Computed values

Crystal; Symmetry; Case; Functional; Remark; Result
CdHg2ZnS3Se; No. 6; -; mBJ; -; electron effective mass 0.17 electron masses
BaSrZnSeO6; No. 216; -; GGA-PBEsol; -; formation energy -1.86 eV per atom
Ga2BP3; No. 156; (0001)-plane biaxial strain: -1.5%; r2SCAN meta-GGA; without LO-TO splitting; highest zone-center phonon 728 cm⁻¹
In4GaP4Sb; No. 44; at 6 GPa; PET-MAD-S 1.6 (machine-learned potential); without LO-TO splitting; highest zone-center phonon 367 cm⁻¹